Calculated properties

Crystal, Space group, Case, Theory, Net moment [μB per atom]
FePd4Pt4, "C2/m, monoclinic", keeping the FePd4Ni4 lattice, DFT-r2SCAN, 0.56